First-principles data

[PBEsol+D3(BJ)] RbKIn2Sb2H2 [Pm] (remark: doubtful: it includes the strain energy of another functional's geometry): E_mix (ref. KInSbH and RbInSbH, both R3m) = 0.198 meV atom⁻¹